formula & system & functional & remark & result \\
\hline
tetragonal (P42/nmc) Hf0.75Zr0.25O2 with Gd on 6.25% of the cation sites and compensating vacancies on 1.56% of the O sites & stress-free, one quasi-random Hf23Zr7Gd2O63 cell & DFT (PBEsol) & the same calculation in r2SCAN+rVV10 missed its lab check & energy relative to the polar Pca21 phase 27.7 meV per formula unit \\
amorphous InGaZnO₄ with a surface OH density of 6.9 nm⁻² & band of the O-H stretch of hydrogen-bonded OH bonded to two Zn (one mode per cell) at the reacting site after the step O-H* + Si(OEt)4 → O-Si(OEt)3* + EtOH, 1.2 nm² per periodic cell & r2SCAN+rVV10 & such values missed their lab check in r2SCAN+rVV10; one small patch, and a learned potential made the glass; the product may have lower forms & harmonic wavenumber 3567 cm-1; harmonic wavenumber with D in place of H 2598 cm-1 \\